We ran r²SCAN on Cd3ZnS4 (P-4m2) and found that its V/N is 23.8 A^3/atom.